r2SCAN+rVV10 gives the reaction Hf(OCH3)* + F* + Si(CH3)3(OCH3)(g) → Hf(OCH3)2* + SiF(CH3)3(g) at the added Hf atom (originally bonded to 6 F) on (100) surface of HfF4 with one extra HfF4 unit (1.52 nm² cell) (remark: not checked against measurements) a ΔE_rxn for the ligand-uptake step of -0.49 eV.
r2SCAN+rVV10 predicts that the reaction Cd* + F* + SiBr4(g) → CdBr* + SiFBr3(g) at a top Cd atom (originally bonded to 7 F) on CdF2(111) slab (1.50 nm² cell) (remark: not checked against measurements) has a ΔE_rxn for the ligand-uptake step of -1.58 eV.
rev-vdW-DF2//r2SCAN+rVV10 gives the reaction YH* + F* + H2(g) → YH2* + HF(g) at a top Y atom (originally bonded to 3 O and 3 F) on fluorine-terminated bixbyite-type Y2O3(111) with a F surface density of 3.1 nm⁻² (1.94 nm² cell) (remark: not checked against measurements) a ΔE_rxn for the ligand-uptake step of 2.37 eV.
r2SCAN+rVV10 gives the reaction Mg(CH3)* + F* + CH4(g) → Mg(CH3)2* + HF(g) at a top Mg atom (originally bonded to 3 O and 3 F) on fluorinated MgO(111), with 13.1 F per nm² (1.22 nm² cell) (remark: not checked against measurements) a ΔE_rxn for the ligand-uptake step of 3.31 eV.
ωB97M-V//r2SCAN+rVV10 gives the reaction Ca(NMe2)* + F* + HNMe2(g) → Ca(NMe2)2* + HF(g) at a top Ca atom (originally bonded to 7 F) on CaF2(111) slab (1.52 nm² cell) (remark: not checked against measurements; a state may be metastable) a ΔE_rxn for the ligand-uptake step of 2.18 eV.
rev-vdW-DF2//r2SCAN+rVV10 gives the reaction Ga* + Cl* + iPrOH(g) → Ga(OiPr)* + HCl(g) at a top Ga atom (originally bonded to 3 N and 2 Cl) on GaN(0001), with three Cl for every four top Ga atoms (1.05 nm² cell) (remark: not checked against measurements; the polar slab has an unscreened field) a ΔE_rxn for the ligand-uptake step of 0.40 eV.